formula  space group  functional  result
Y3PtAg2  #164  r2SCAN  G 33.1 GPa; Young's modulus 88.0 GPa; Poisson's ratio 0.33; crystal density 8.25 g/cc; bulk modulus (K) 87.2 GPa; universal elastic anisotropy (AU) 0.03
Pd8Te2Se  #12  r2SCAN  bulk resistivity times mean free path along the axis where the product is largest 29.9 ×10⁻¹⁶ Ω m²
BaPtGa4  #51  r2SCAN  V/N 21.7 A^3/atom
Rb2YNpSe4  #10  r2SCAN+rVV10  magnetic moment per atom 0.50 μB/atom
Sr2MgZn3  #44  r2SCAN  imaginary dielectric function ε2 (interband only) at 3 eV 3.8; imaginary dielectric function ε2 (interband only) at 5 eV 3.0
Ca2Ni3Ge5  Ibam  r2SCAN  electronic density of states at the Fermi level N(EF) 0.34 per eV per atom
Hf4Rh5In  #123  r2SCAN  ΔHf -0.85 eV per atom
C12H16CaN12O16Rb2  #12  r2SCAN+rVV10 shifted to the HSE06 gap  direct optical absorption onset E_onset at 1 μm⁻¹ 6.38 eV; computed offset of the absorption onset above the band gap 0.18 eV; direct optical absorption onset E_onset at 10 μm⁻¹ 6.46 eV; absorption coefficient at 589 nm from direct transitions 0.00 per μm; ideal PCE at 0.5 μm absorber thickness (direct transitions only) 0.0 %